compound, symmetry, system, theory, remark, result
V₅W₁₁, P4/mmm, "neutral W vacancy defect (Va_W) (site 4 of 4), supercell size: 32 atoms", PBEsol, -, DOS within ~0.4 eV of E_F 0.672 states/eV per atom
IrCoNi₂Al₄, R-3m, -, r2SCAN+rVV10, -, DOS within ~0.4 eV of E_F 0.360 states/eV per atom; spin polarisation of the electronic states near the Fermi level -18.75 %; largest on-site spin moment 1.247 μ_B
Sr₂Pd₃, C2/c, "Sr-site Ta (Ta_Sr), substituted fraction x = 1/12", r²SCAN, -, DOS within ~0.4 eV of E_F 0.401 states/eV per atom
Ba₂MnO₄, I4/mmm, "Ba-site Pb (Pb_Ba), substituted fraction x = 1/10", r²SCAN, not the ground state, DOS within ~0.4 eV of E_F 0.206 states/eV per atom; spin polarisation of the electronic states near the Fermi level 44.36 %; total spin magnetic moment of the cell 15 μ_B; largest on-site spin moment 2.627 μ_B
TiVWSi6, P2, -, PBEsol, -, DOS within ~0.4 eV of E_F 0.380 states/eV per atom
V₂W, Fd-3m, "vanadium-site Cr (Cr_V), substituted fraction x = 1/16", r²SCAN, -, DOS within ~0.4 eV of E_F 0.688 states/eV per atom
ordered Ge₀.₅Si₄.₅C, Pmm2, "Si-site Pb (Pb_Si) (site 2 of 9), substituted fraction x = 1/36", r²SCAN, -, DOS within ~0.4 eV of E_F 0.055 states/eV per atom
anti-CdI2-type Ti₂O, P-3m1, "Ti-site Au (Au_Ti), 25% Au substitution", HSE06, -, DOS within ~0.4 eV of E_F 0.421 states/eV per atom
V4Cr3Ga, P4/mmm, -, HSE06, -, DOS within ~0.4 eV of E_F 0.555 states/eV per atom
ZrPt₂Si₂, P4/nmm, "neutral Zr self-interstitial (Zrᵢ), supercell size: 40 atoms", PBEsol, -, DOS within ~0.4 eV of E_F 0.447 states/eV per atom
BaGaSnSb3, P21/m, "neutral Sb vacancy (next to 3 Sn), 24-atom cell", HSE06, -, DOS within ~0.4 eV of E_F 0.223 states/eV per atom
NiAl₃, Pmmm, "Ni-site Zn (Zn_Ni), substituted fraction x = 1/8", PBEsol, -, DOS within ~0.4 eV of E_F 0.387 states/eV per atom
SrRh₂B₂N, I4/mmm, -, HISS, -, DOS within ~0.4 eV of E_F 0.145 states/eV per atom
Hf₂As, I4/mmm, -, PBEsol, -, DOS within ~0.4 eV of E_F 0.543 states/eV per atom
NiAgCu₂, I4/mmm, "neutral H interstitial defect (Hᵢ), supercell size: 32 atoms", rev-vdW-DF2, -, DOS within ~0.4 eV of E_F 0.550 states/eV per atom
PbSnS₂, P3m1, "neutral H interstitial defect (Hᵢ), supercell size: 36 atoms", LDA, -, DOS within ~0.4 eV of E_F 0.163 states/eV per atom
Rh₄InSe₈, I-4m2, "Se-site Te (Te_Se) (4-fold site), substituted fraction x = 1/16", PBEsol, doubtful: the cell isn't fully relaxed, DOS within ~0.4 eV of E_F 0.435 states/eV per atom
VW4O12, I4/mmm, "neutral V interstitial, 34-atom cell", r2SCAN+D3(BJ), -, DOS within ~0.4 eV of E_F 0.308 states/eV per atom; spin polarisation of the electronic states near the Fermi level 26.91 %; total spin magnetic moment of the cell 8.25 μ_B; largest on-site spin moment 2.362 μ_B
IrRh₈, I4/mmm, "neutral O interstitial defect (Oᵢ), supercell size: 27 atoms", PBEsol, -, DOS within ~0.4 eV of E_F 1.234 states/eV per atom
Ba₃Ti₂InO₉, P-3m1, "neutral Ba vacancy defect (Vac_Ba) (site 1 of 2), supercell size: 30 atoms", PBEsol, -, DOS within ~0.4 eV of E_F 0.585 states/eV per atom; spin polarisation of the electronic states near the Fermi level -45.82 %; total spin magnetic moment of the cell 3.958 μ_B; largest on-site spin moment 0.426 μ_B
Zr₂PdGe₂, C2/m, "neutral Ge vacancy defect (Vac_Ge) (next to 1 Ge, 3 Pd and 5 Zr), supercell size: 30 atoms", HSE06, -, DOS within ~0.4 eV of E_F 0.386 states/eV per atom
Zr4GeP2, P21/m, -, r²SCAN, -, DOS within ~0.4 eV of E_F 0.451 states/eV per atom
HfSeTe, P3m1, "Se-site As (As_Se) (site 1 of 4), substituted fraction x = 1/16", BEEF-vdW, -, DOS within ~0.4 eV of E_F 0.235 states/eV per atom
SrHfCu₄Al₂, P-6m2, "Cu-site Co (Co_Cu) (7-fold site), substituted fraction x = 1/16", PBEsol, -, DOS within ~0.4 eV of E_F 0.533 states/eV per atom